Simulation summary

PBE gives a neutral Ge interstitial in simple cubic Ge (32-atom supercell, referenced to the pure elements) a formation enthalpy of 0.8 eV. PET-OMat-S (machine-learned potential) gives a neutral In-site vacancy (next to 2 As and 2 P) in monoclinic In3P2As in Cm (30-atom supercell, referenced to the pure elements) a formation enthalpy of 3.5 eV. PET-OMat-S (machine-learned potential) gives a neutral N interstitial in YSc2InN4 in I-4m2 (32-atom cell, from the pure elements) a formation enthalpy of 2.5 eV. PBE gives a neutral Ti-site vacancy in rhombohedral CdTiPAs in R3m (biaxially strained by +1% in the (0001) plane (ordered-cell indices), supercell of 32 atoms, chemical potentials of the pure elements) (remark: doubtful: it includes the strain energy of another functional's geometry) a formation enthalpy of 2.2 eV.